{"compound": "a shorted capacitor of polar (Pca21) Hf0.5Zr0.5O2 (001) between O-ended RuO2(100) electrodes", "system": "8 cation planes thick, ordered alloy, rutile RuO2 strained to fit the film, abrupt single-domain model, polarization counted from cubic fluorite, with 1/2 O added for each outermost cation at its top interface, polarized away from the top interface", "method": "r²SCAN+rVV10", "remark": "not checked against measurements; sensitive to spin; the film became distorted at an interface", "D (mid-film) [μC/cm2]": 25.5}